First-principles data

compound & system & theory & remark & result \\
\hline
the aqueous cleavage of the Ge-O bond of GeF3-OSiH3 (a cluster model of SiGe's oxide) by HF with H3O⁺ & 3 further explicit waters, etchant at 1 mol/L, its parts already together, an alternative to the lowest path found, associative path & r2SCAN-D4/SMD//B3LYP-D4 & this method missed its lab check; rough, as a constrained structure stands in for a saddle; the vibrations don't confirm a saddle & free energy of activation ΔG_act (25 °C, max. rise from reactants or any prior minimum) 40.0 kJ mol⁻¹ \\
the aqueous cleavage of the B-O bond of [B(OH)3-OSiH3]⁻ (a cluster model of borosilicate glass) by acid hydrolysis with H3O⁺ & 3 further explicit waters, etchant at 1 mol/L, dissociative path & PBE0-D3(BJ)/SMD//B3LYP-D4 & this method missed its lab check & free energy of activation ΔG_act (25 °C, max. rise from reactants or any prior minimum) 36.9 kJ mol⁻¹; decadic logarithm of the Eyring–Polanyi rate per bond in s⁻¹ at 25 °C with etchant at 1 mol dm⁻³ 6.3 \\
Si–H cleavage reaction of Si(OH)F2-H with OH⁻ in water & plus 3 explicit H2O, etchant conc. 1 M, proceeding associatively & ωB97M-V/SMD//B3LYP-D4 & this method missed its lab check & free energy of activation ΔG_act (25 °C, max. rise from reactants or any prior minimum) 74.1 kJ mol⁻¹; decadic logarithm of the Eyring–Polanyi rate per bond in s⁻¹ at 25 °C with etchant at 1 mol dm⁻³ -0.2; log_10 of the second-order transition-state theory rate constant per bond in M⁻¹ s⁻¹ (25 °C, dilute limit) 9.5 \\
H2PO4⁻-induced splitting of Si(OH)3-OSi(OH)3 (SiO2 model cluster) at its Si–O bond under aqueous conditions & plus 3 explicit H2O, etchant conc. 1 M, proceeding associatively & r2SCAN-D4/SMD//B3LYP-D4 & this method missed its lab check & free energy of activation ΔG_act (25 °C, max. rise from reactants or any prior minimum) 64.6 kJ mol⁻¹; decadic logarithm of the Eyring–Polanyi rate per bond in s⁻¹ at 25 °C with etchant at 1 mol dm⁻³ 1.5 \\